Simulation summary

* zinc-blende GeSi, P at the Ge position, ordered model, charge +1, no free-carrier scattering, 1e20 defects/cm³: r2SCAN + T-matrix and Boltzmann transport (remark: this method missed its lab check on dopants that give free carriers; the real, disordered material conducts heat much less well) κ$_{L}$ (300 K, defect mass perturbation only) 95.3 W/(m K), phonon thermal conductivity at 300 K with defect-induced force-constant changes but no mass difference 116 W/(m K)